Simulation summary

clean TiN(100) surface, reaction [C4H9S]* + Ru(EtCp)(NC4H4) → EtCp* + [C4H9S]Ru(NC4H4) (Ru(EtCp)(NC4H4) = (ethylcyclopentadienyl)(pyrrolyl)ruthenium) at a full inhibitor layer of butanethiol (bound by BuSH → C4H9S* + ½ H2; 5.6 per nm²), 1.78 nm² supercell by optB88-vdW//r2SCAN+rVV10 (remark: not checked against measurements; from a constrained structure, not a true saddle; its electronic state is in doubt; the reference layer relaxed to a lower form) => transition-state energy relative to the adsorbed state 8.66 eV
a-HfO$_{2}$ with a surface OH coverage of 6.7 per nm², reaction C2H5S2* + H* → ethanedithiol at a full inhibitor layer of 1,2-ethanedithiol (bound by ethanedithiol + OH* → C2H5S2* + H2O; 3.3 per nm²), 1.19 nm² supercell by ωB97M-V//r2SCAN+rVV10 (remark: r2SCAN+rVV10 missed its lab check on layers' densities and losses; one patch of a glass that a learned potential made) => reaction barrier 0.93 eV, reaction energy ΔE, products in the adsorbed state 0.58 eV, overall reaction energy to the desorbed, non-interacting products 1.84 eV, desorption energy of the gaseous by-product 1.25 eV